Computed values

* ordered HfTe₀.₅Se₁.₅ (space group Cm, #8): RPA@r²SCAN alloy formation enthalpy from the P3̄m1 parent compounds HfSe₂ and HfTe₂ 14.47 meV/atom